DFT results

formula	case	theory	minimum bond length from adsorbed-species oxygen to surface ruthenium [Å]	minimum bond length from adsorbed-species carbon to surface ruthenium [Å]	O-C bond length of the adsorbed species [Å]	C-F bond length of the adsorbed species [Å]
CFO adsorbed on Ru(0001) precovered with 9.8 O per nm²	1.02 nm² cell	rev-vdW-DF2	2.10	2.12	1.27	1.34